Calculations on LaBiAl2O6 (space group Imm2) with DFT (PBEsol) yield a density of 7.601 g/cm3, a mean NN distance of 2.000 Å, an a-axis lattice constant of 5.352 Å, a unit-cell parameter b of 7.528 Å, a lattice parameter c of 5.398 Å and an average of the 5 shortest interatomic distances from the Bi site of 2.421 Å.

Calculations on cinnabar HgTe with hybrid DFT (HSE06) yield a calculated band gap E_g of 1.08 eV. In experiments on HgTe (phase not stated), the band gap is 0.0 eV (zero-gap material).

With optB88-vdW, we obtain for BaAl2 (space group Fd-3m) (remark: doubtful) a density of electronic states g(E) within roughly 0.2 eV on either side of the Fermi level of 0.504 states/eV per atom.

Calculations on ScF3 (space group R-3c) with LDA (VWN) yield a calculated minimum direct band gap of 5.993 eV.